We ran DFT (r2SCAN) on a Zn atom (bonded to 4 O; 2.42 Å from the defect) at interstitial H (charge -1; as H on metal; nearest metals Zn at 1.7 Å, Zn at 1.7 Å, Zn at 2.4 Å, Zn at 2.5 Å and Zn at 3.0 Å) in amorphous phase of InGaZnO4 (270 K/ps quench) (remark: not checked against measurements; a learned potential made the glass; usually not the lowest form at this charge; without the cell's charged background, about 0.2 eV higher per unit of positive charge; with the core hole its sign may differ) and found that its initial-state Zn 1s binding-energy shift (relative to its element's mean in the defect-free film) is 0.08 eV and its initial-state Zn 1s binding-energy shift (relative to the same atom without the defect) is -0.42 eV.